Computed values

Experiment gives Co (Fm-3m) a saturation moment per atom of 1.7 μB (fcc, approximate value). Co [Fm-3m] was studied in DFT (LDA), where its total magnetic moment per atom equals 1.59 Bohr magnetons per atom.
Within DFT (PBE), Mn2Lu3C6 [P6_3/m] is found to have a total magnetic moment per atom of 0.18 Bohr magnetons per atom.